Simulation summary

monoclinic MoReS₈Ta₂ (Cm) by PBE+D3(BJ) (remark: doubtful) => density of states within about 0.4 eV of the Fermi level 0.239 states/eV per atom
rhombohedral O₈SnTi₃ (R3̄) by MACE-MPA-0 (machine-learned potential) (remark: doubtful: the cell and its end members may not have kept one structure) => energy of mixing from SnO2 and TiO2 in the Pa-3 structure 9.589 meV/atom
ordered Hf₀.₇₅Zr₀.₂₅Se₁.₂₅S₀.₇₅, 2D sheet by PET-OMat-S+D3(BJ) (machine-learned potential) => energy of mixing from Hf3ZrS8 and Hf3ZrSe8 as such sheets -0.767 meV/atom
orthorhombic NiPdSi (010) (Amm2), 11.2 Å thick layer by r2SCAN meta-GGA => density of states within about 0.2 eV of the Fermi level 0.328 states/eV per atom
trigonal As₂GaIn₂P (112̄0) (P3m1), 6.3 Å thick layer by DFT (PBEsol) (remark: doubtful: it includes the strain energy of another functional's geometry) => surface energy 0.64 J/m2
tetragonal As₂FeNiRb (100) (I4̄m2), 5.7 Å thick layer by DFT-LDA (remark: doubtful) => density of states within about 0.2 eV of the Fermi level 0.969 states/eV per atom
trigonal AlBN₂ (112̄0) (P3m1), 7.1 Å thick layer by PET-OMAD-S (machine-learned potential) => surface energy 1.09 J/m2
rhombohedral SSeW (R3m), 2D sheet, 1 ML by SCAN (remark: doubtful) => ionization energy 5.23 eV
orthorhombic MoW₅ (Cmmm) by r2SCAN meta-GGA => lattice constant a 3.169 Å, lattice constant b 4.487 Å, lattice constant c 13.44 Å, density 17.64 g/cm³, mean distance to the nearest neighbour 2.743 Å, shortest distance between two atoms 2.740 Å
3R-MoS2 (R3m), sheet, 1 layer by r2SCAN meta-GGA => hole mass (harmonic mean over directions) 0.558 m_e
orthorhombic FeNi₃ (Pmmn) by DFT (PBE) => net magnetic moment 1.16 μB/atom; vs experiment: Fe0.25Ni0.75 (Pm-3m): saturation moment per atom = 1.22 μB (single crystal, 300 K, atomically ordered, volume magnetization)
orthorhombic CaCdZn (010) (Ima2), 4.0 Å thick layer by DFT (PBE) => density of states within about 0.2 eV of the Fermi level 0.603 states/eV per atom
RuCo (R-3m) by DFT (PBEsol) (remark: not the ground state; doubtful) => net magnetic moment 0.44 μB/atom
rhombohedral CoNiSi₃V (R3m) by DFT (PBEsol) => lattice constant a 3.779 Å, lattice constant c 18.76 Å
orthorhombic Ga₂InSb₃ (Imm2) by DFT (PBE) => lattice constant a 4.492 Å, lattice constant b 13.47 Å, lattice constant c 6.357 Å, density 5.347 g/cm³, mean distance to the nearest neighbour 2.718 Å, shortest distance between two atoms 2.693 Å
monoclinic AgCu₂Pd₃Sn₂ (Pm) by revPBE+SOC (remark: doubtful: it includes the strain energy of another functional's geometry) => formation energy -0.24 eV/atom
cubic ordered Mg₀.₅Zn₀.₅Sc₂N₂F₂ (F4̄3m) by DFT (PBE) => volume 13.3 Å³/atom
monoclinic GeO₆Si₂ (C2), nitrogen incorporated on the oxygen sublattice (site 1 of 3), 16.7% N doping by DFT (PBE) => lattice constant a 8.850 Å, lattice constant b 5.071 Å, lattice constant c 5.604 Å, mean distance from the doped site to its 2 nearest neighbours 1.780 Å, change in volume per atom 2.370 %
Bi₂CaMg₂, film with its surfaces parallel to the (112̄0) planes, about 10 Å thick, with arsenic in place of the outermost bismuth by DFT (PBE) => ionization energy 3.89 eV
ordered Sb₂S₁.₅Se₀.₅Te, tin incorporated on the antimony sublattice (site 3 of 4) in a sheet, 1-in-16 replacement by HSEsol (remark: doubtful) => electron affinity 4.97 eV
TiCrS4 (P2/m), sheet, 2 layers by r2SCAN meta-GGA => work function 6.37 eV
Ni3Sb4 (C2/m) by DFT (PBEsol) => formation energy -0.19 eV/atom
orthorhombic ordered Sc₀.₆Al₀.₂Ga₀.₂N (Cmcm) by PET-OMAD-S (machine-learned potential) => bulk modulus 214 GPa
NbWCN (Cm) by r²SCAN+SOC => density of states within about 0.2 eV of the Fermi level 0.113 states/eV per atom
Br₂Cl₄CrTi, 2D sheet by DFT (PBE) => net magnetic moment 0.50 μB/atom
monoclinic Bi₂Ni₃Sn₂ (C2/m) by r2SCAN meta-GGA => lattice constant a 12.50 Å, lattice constant b 4.100 Å, lattice constant c 5.476 Å, density 10.21 g/cm³, mean distance to the nearest neighbour 2.644 Å, β of the conventional cell 105.4 °
trigonal AsGa₃P₂ (P3m1), aluminum incorporated on the gallium sublattice (next to 4 P), 1-in-12 replacement by MACE-MPA-0 (machine-learned potential) => substitution energy -0.38 eV
cubic GePb (F4̄3m), antimony incorporated on the germanium sublattice, 1-in-16 replacement by rev-vdW-DF2 => substitution energy -0.13 eV
Ag (Fm-3m), (001) surface, 8.3 Å film by DFT (PBE) => density of states within about 0.2 eV of the Fermi level 0.279 states/eV per atom
orthorhombic ordered Ga₀.₅Al₀.₅P (Pmc2₁) by DFT (PBE) => formation energy -0.52 eV/atom
tetragonal CoCu₂ (001) (I4/mmm), 16.9 Å thick layer by RPBE (remark: doubtful: it includes the strain energy of another functional's geometry) => surface energy 1.26 J/m2
NbSiAs (P4/nmm), In substituting for Si, 1 in 8 by r2SCAN meta-GGA => lattice constant a 3.538 Å, lattice constant c 7.958 Å, mean distance from the doped site to its 8 nearest neighbours 2.672 Å, change in volume per atom 2.584 %